Simulation summary

According to rev-vdW-DF2, SiBr2I2 on ZrSi2(021) (axes c < a < b), Si termination (remark: some starts fell apart, so it may be short-lived) has a shortest adsorbate-to-substrate I–Si bond distance of 2.90 Å, a shortest adsorbate-to-substrate I–Zr bond distance of 3.02 Å, a longest Br–Si bond in the adsorbed species of 2.27 Å and a longest Si–I bond in the adsorbed species of 2.71 Å.